## (110)-oriented half-Heusler MnRhSb surface, slab thickness = 6.4 Å
r2SCAN meta-GGA results
calculated electronic band gap: 0.0 eV